Compound & Case & Method & Remark & Result \\
\hline
Ga vacancy with added H near the interface of amorphous SiO2 on amorphous InGaZnO4 (model 2) & at a depth of 2.4 Å in amorphous InGaZnO$_{4}$ from interface 1 & r2SCAN & one site in one model; the glass itself may hold the carrier; the defect moves or rebonds away from this site; includes a wider rearrangement of the stack; the same calculation in HSE06 missed its lab check & (+2/0) charge transition level above the VBM of amorphous InGaZnO$_{4}$ 0.61 eV; (0/-2) charge transition level above the VBM of amorphous InGaZnO$_{4}$ 0.97 eV \\
O vacancy with added S near the amorphous Al$_{2}$O$_{3}$/amorphous InGaZnO$_{4}$ interface & at a depth of 0.6 Å in amorphous Al$_{2}$O$_{3}$ from interface 1 & TASK & one site in one model; includes a wider rearrangement of the stack; its depth differs with its charge; the same calculation in HSE06 missed its lab check & (+4/+2) charge transition level above the VBM of amorphous InGaZnO$_{4}$ 0.79 eV \\